First-principles data

Compound; System; Functional; Remark; log₁₀ of the Arrhenius prefactor for the surface reaction starting from the adsorbed state, in s⁻¹, at 250 °C; log10 k_fwd (k_fwd in s⁻¹, adsorbed reactant) at 250 °C
amorphous HfO2 with 6.7 OH per nm²; "reaction O-[C3H9Si]* + HfCp(OMe)3 → O-Hf(C5H5)(OMe)2* + [C3H9Si]OMe (HfCp(OMe)3 = (cyclopentadienyl)trimethoxohafnium) at a full inhibitor layer of (dimethylamino)trimethylsilane (bound by SiMe3(NMe2) + H* → SiC3H9* + C2H7N; 2.5 per nm²), 1.19 nm² cell, gas at 10 Pa"; transition-state theory on r²SCAN+rVV10; "not checked against measurements; from a constrained structure, not a true saddle; one patch of a glass that a learned potential made; with estimated vibrations"; 7.2; -4.5